r²SCAN predicts that interstitial O neighboring a vacant Si site (Oᵢ–Va_{Si}) in 4H-silicon carbide (on the hexagonal site of Si, net spin 1 μB at charge +1 and 0 μB at charge 0) (remark: the same atoms are lower as another defect; the spin is unsure; may be a broken-symmetry spin state; such energies were too low in their lab check) has a vertical emission energy for recombination of a conduction band electron with the defect in charge state +1 of 1.47 eV and a vertical absorption energy for exciting a valence band electron to the defect at charge +1 of 1.13 eV.

HSE predicts that La at the Hf position neighboring C at the O position (La_{Hf}–C_{O}) in monoclinic hafnia [P2₁/c, no. 14] (on the O site with 4 Hf neighbours at a mean 2.20 Å, net spin 0 μB at charge -1 and 1 μB at charge -2, in a metastable form at charge -2) (remark: a lower electronic state was found; the host also self-traps holes; such energies were too low in their lab check) has a vertical photoluminescence energy for hole capture at charge -2 of 1.89 eV.